DFT results

When near-interface Zn_Si in a-SiO2/a-InGaZnO4 (model 2) (0.9 Å into the amorphous SiO2 from interface 2, at a site bonded to 4 O) is calculated with HISS (remark: one site in one model; shallow levels aren't counted; includes a wider rearrangement of the stack), the most stable defect charge state with the Fermi energy at the amorphous InGaZnO4 valence-band edge is -1 e and the equilibrium charge state at EF = EC in a-InGaZnO4 is -2 e.

When extra O atom at an interstitial site near the amorphous HfO2/amorphous InGaZnO4 interface (0.8 Å into the amorphous HfO2 from interface 2, bonded to 1 Hf + 1 In + 1 O at charge 0, bonded to 3 Hf + 1 In at charge -2) is calculated with TASK (remark: one site in one model; shallow levels aren't counted), the most stable defect charge state with the Fermi energy at the amorphous InGaZnO4 valence-band edge is 0.00 e and the equilibrium charge state at EF = EC in a-InGaZnO4 is -2 e.